HSE06 predicts that lithium orthoantimonate (Li3SbO4) (space group #13) has a theoretical VBM–CBM gap of 5.11 eV.